First-principles data

amorphous SiO2/HfO2 with a mixed-oxide dipole layer (75% Ca, 25% Nb)
functional: DFT (r2SCAN)
remark: a learned potential made the glass
threshold shift: -0.777 V
added thickness: 2.35 Å
energy per cation from its crystalline oxide: -0.610 eV

amorphous SiO2/HfO2 with a mixed-oxide dipole layer (75% Ti, 25% Cs)
functional: DFT (r2SCAN)
remark: a learned potential made the glass
threshold shift: -0.585 V
added thickness: 2.82 Å
energy per cation from its crystalline oxide: -0.609 eV

amorphous SiO2/HfO2 with a mixed-oxide dipole layer (75% Al, 25% U)
functional: DFT (r2SCAN)
remark: a learned potential made the glass
threshold shift: 0.142 V
added thickness: 2.49 Å
energy per cation from its crystalline oxide: 0.405 eV

amorphous SiO2/HfO2 with an oxide layer of 50% Al and 50% B
functional: DFT (r2SCAN)
remark: a learned potential made the glass
threshold shift: 0.003 V
added thickness: 2.06 Å
energy per cation from its crystalline oxide: 0.246 eV

amorphous SiO2/HfO2 with an oxide layer of 75% Zr and 25% Ba
functional: DFT (r2SCAN)
remark: a learned potential made the glass
threshold shift: -0.476 V
added thickness: 2.76 Å
energy per cation from its crystalline oxide: -0.179 eV

amorphous SiO2/HfO2 with an oxide layer of 75% Ba and 25% Rb
functional: DFT (r2SCAN)
remark: a learned potential made the glass
threshold shift: -1.42 V
added thickness: 3.08 Å
energy per cation from its crystalline oxide: -1.54 eV

amorphous SiO2/HfO2 with an oxide layer of 75% Gd and 25% Dy
functional: DFT (r2SCAN)
remark: a learned potential made the glass
threshold shift: -0.475 V
added thickness: 2.65 Å
energy per cation from its crystalline oxide: -0.159 eV

amorphous SiO2/HfO2 with a mixed-oxide dipole layer (75% Ag, 25% Sc)
functional: DFT (r2SCAN)
remark: a learned potential made the glass
threshold shift: -0.824 V
added thickness: 1.95 Å
energy per cation from its crystalline oxide: 0.043 eV

amorphous SiO2/HfO2 with a mixed-oxide dipole layer (75% Lu, 25% Al)
functional: DFT (r2SCAN)
remark: a learned potential made the glass
threshold shift: -0.116 V
added thickness: 2.33 Å
energy per cation from its crystalline oxide: 0.217 eV

amorphous SiO2/HfO2 with a mixed-oxide dipole layer (75% Eu, 25% Ta)
functional: DFT (r2SCAN)
remark: a learned potential made the glass
threshold shift: -0.436 V
added thickness: 2.86 Å
energy per cation from its crystalline oxide: -0.102 eV

amorphous SiO2/HfO2 with a dipole layer of In oxide
functional: DFT (r2SCAN)
remark: a learned potential made the glass
threshold shift: -0.026 V
added thickness: 2.37 Å
energy per cation from its crystalline oxide: 0.322 eV

amorphous SiO2/HfO2 with a dipole layer of Ce oxide
functional: DFT (r2SCAN)
remark: a learned potential made the glass
threshold shift: -0.481 V
added thickness: 2.98 Å